Simulation summary

Task: estimate the PET-OMAD-S (machine-learned potential) result for SbAlPAs [P3m1] (remark: without LO-TO splitting).
Answer: top zone-centre optical mode 468 1/cm

Task: estimate the SevenNet-l3i5 (machine-learned potential) result for WRe [Cmmm] ((100) biaxial strain, ε = -2%) (remark: without LO-TO splitting).
Answer: top zone-centre optical mode 223 1/cm

Q: What does r2SCAN+D3(BJ) give for anti-CdCl2-type cesium monoxide [R-3m] ((0001) biaxial strain, ε = +1.2%) (remark: without LO-TO splitting)?
A: The top zone-centre optical mode is 272 1/cm.

Task: estimate the GGA-PBE result for magnesium germanium arsenide (MgGeAs2) [Pna21] (remark: without LO-TO splitting).
Answer: top zone-centre optical mode 281 1/cm